Simulation summary

LuS (space group P63/mmc), (10-10) surface, 12.5 Å film by GGA-PBEsol => mean distance to the nearest neighbour 2.659 Å, distance between the film's outermost nuclei 11.36 Å, shortest distance between two atoms 2.623 Å
SrCaBr4 (space group R-3m) by GGA-PBE => lattice constant a 5.191 Å, lattice constant c 25.19 Å
MoMn (space group Cmmm), (100) surface, 10.9 Å film by GGA-PBE => mean distance to the nearest neighbour 2.545 Å, distance between the film's outermost nuclei 9.474 Å, shortest distance between two atoms 2.458 Å
AlNbO4 (aluminum niobate) (space group Pbcn), (010) surface, t_film = 11.3 Å by PBE0 => computed band gap 5.02 eV